- Ga4PN2As (Amm2): DFT-PBEsol volume 15.9 Å³/atom